DFT results

We ran DD-PBE0 on an O vacancy holding one H in amorphous In-Al oxide (In:Al = 2:1) (remark: a learned potential made the glass; not checked against measurements) and found that its standard deviation across sites of the minimum activation energy for a single hop of H from a metal to a hydroxyl, in the +1 charge state is 0.19 eV.
When Cl_i in a-In-Zn-O (In:Zn = 1:3) is calculated with r2SCAN (remark: a learned potential made the glass; not checked against measurements; a lower hop is often missed; one hop doesn't show how mobile it is), the site-to-site σ of the lowest single-hop barrier, Cl moving in charge state -1 is 0.57 eV.
When an O vacancy holding one H in amorphous Sn-Zn oxide (Sn:Zn = 1:2) is calculated with r2SCAN (remark: a learned potential made the glass; not checked against measurements), the standard deviation across sites of the minimum activation energy for a single hop of H from a metal to a hydroxyl, in the +1 charge state is 0.19 eV and the SD over sites of the lowest one-hop barrier, H moving among the metal atoms, q = +1 is 0.58 eV.
We ran HSE06 on H_i in a-In-Sn-O (In:Sn = 1:1) (remark: a learned potential made the glass; not checked against measurements; in r2SCAN it would probably ionise first at some sites; a larger cell would probably lower r2SCAN's barrier at some sites) and found that its SD over sites of the lowest one-hop barrier, H moving among the metal atoms, q = -1 is 0.33 eV.